Computed values

The initial uptake of bis(tert-butylimido)bis(dimethylamido)molybdenum after the inhibitor acetic acid (100 Pa; a full layer wherever it stays) on bare Mo(110) versus amorphous Si3N4 with 4.3 NH2 and 4.3 NH per nm² (precursor at 10 Pa) was studied in transition-state theory on r²SCAN+rVV10 (no better than guessing on published processes) (remark: this method missed its lab check on sticking probabilities; first steps on ideal surfaces, not a film's selectivity; one patch of a glass that a learned potential made; the slab has a lower form; this approach missed its lab check on selectivity; uptake on Si3N4 is rough), where its log10 of the uptake selectivity for Mo(110) over Si3N4 (ratio of rates) at 150 °C equals 8.5.